Computed values

CH₂CHCHCH_ads on iridium (100) by rev-vdW-DF2 -> minimum adsorbate–surface C–Ir distance 2.04 Å, r(C–H) within the adsorbate 1.10 Å, maximum C-C bond length within the adsorbate 1.49 Å